DFT results

HfZr2WC4 in P63/mmc, hexagonal
functional: DFT (r2SCAN)
formation energy: -0.80 eV per atom

ZnWN2 in P63/mmc, hexagonal
functional: DFT (r2SCAN)
formation energy: -0.38 eV per atom

GdAg24AlRh6F48 in P-1
functional: r²SCANh
formation energy: -1.74 eV per atom

Nb2MoO3 in P4/mmm, tetragonal
functional: DFT-PBEsol
formation energy: -1.88 eV per atom

Ga2Al2Ge4TeSe3 in P2/m, monoclinic
functional: r²SCAN+rVV10
formation energy: -0.46 eV per atom

TaNbSnC in R-3m, rhombohedral
functional: DFT (r2SCAN)
formation energy: -0.43 eV per atom

TlPF6 in R-3
functional: r²SCAN+rVV10
formation energy: -2.74 eV per atom

Pb3Ge2O10 in C2/m, monoclinic
functional: DFT (r2SCAN)
formation energy: -1.30 eV per atom

Sr2Bi3FeO12 in P-31m, trigonal
functional: DFT (r2SCAN)
formation energy: -1.53 eV per atom

Ti17O32 in C2/m
functional: DFT (r2SCAN)
formation energy: -3.28 eV per atom

Na2W4O13 in P-1, triclinic, spin polarisation off
functional: DFT (r2SCAN)
formation energy: -2.33 eV per atom
measured: Na2W4O13 (P-1): formation enthalpy = -2.2679 eV/atom (298 K)

RaSn2O5 in C2/c, monoclinic
functional: hybrid DFT (HSE06)
formation energy: -1.95 eV per atom

V5O9 in C2/c, monoclinic
functional: DFT (r2SCAN)
formation energy: -2.59 eV per atom
measured: V5O9 (P-1): formation enthalpy = -3380.4 kJ/mol (298 K)

CoMnO2 in R-3m, rhombohedral
functional: r²SCAN+U
formation energy: -1.60 eV per atom

Ba6PdGe14Si9O54 in P3, trigonal
functional: DFT (r2SCAN)
formation energy: -2.41 eV per atom

MgZn2Cl6 in Pmmn, orthorhombic
functional: r²SCAN+rVV10
formation energy: -1.65 eV per atom